Simulation summary

DFT (PBEsol) predicts that CsRbLi₂TiSe₄ [P2, no. 3] has a formation energy per atom of -1.3 eV per atom.